With RPBE on rescaled PBEsol geometries, we obtain for adsorbed N* on the (111) facet of aluminium in Fm-3m (unreconstructed, with the B step (close-packed, with a triangular microfacet), on the vicinal (332) surface with terraces 13.1 Å wide, one N per 8.5 Å of step, with N in the terrace's middle, in an hcp hollow, bonded to 3 Al of the terrace) (remark: not checked against measurements) an E − E(most stable terrace site) of 0.14 eV.
With GGA-PBEsol, we obtain for adsorbed O* on the (111) facet of iridium in Fm-3m (unreconstructed, with the B step (close-packed, with a triangular microfacet), on the vicinal (332) surface with terraces 12.5 Å wide, one O per 8.1 Å of step, with O at the step, bonded to 2 Ir of the step's edge) (remark: not checked against measurements) an E − E(most stable terrace site) of -0.67 eV.
With RPBE on rescaled PBEsol geometries, we obtain for adsorbed atomic C on the (100) surface of TiN in Fm-3m (unreconstructed, with the step along [010], on the vicinal (501) surface with terraces 10.5 Å wide, one C per 8.4 Å of step, with C at the step, bonded to 1 N of the step's edge and 1 Ti of the step's edge) (remark: not checked against measurements; a single point with large forces left, so relaxing it would change the energy; the surface rearranges with the guest at the step, so a lower structure may exist) an E − E(most stable terrace site) of -1.49 eV.
With GGA-PBEsol, we obtain for adsorbed Si* on the (111) facet of copper in Fm-3m (unreconstructed, with the A step (close-packed, with a square microfacet), on the vicinal (557) surface with terraces 12.4 Å wide, one Si per 7.6 Å of step, with Si in the terrace's middle, in an hcp hollow, bonded to 3 Cu of the terrace) (remark: not checked against measurements) an E − E(most stable terrace site) of 0.04 eV.
With GGA-PBEsol, we obtain for adsorbed O* on the (110) facet of nickel monoaluminide in Pm-3m (unreconstructed, with the step along [1-11], on the vicinal (5 4 -1) surface with terraces 10.5 Å wide, one O per 9.9 Å of step, with O in the terrace's middle, bonded to 2 Al of the terrace and 1 Ni of the terrace) (remark: not checked against measurements) an E − E(most stable terrace site) of 0.03 eV.
With RPBE on rescaled PBEsol geometries, we obtain for adsorbed atomic F on the (111) surface of Co in Fm-3m (unreconstructed, with the B step (close-packed, with a triangular microfacet), on the vicinal (332) surface with terraces 11.3 Å wide, one F per 7.3 Å of step, with F at the step, bonded to 2 Co of the step's edge) (remark: not checked against measurements) an E − E(most stable terrace site) of -0.56 eV.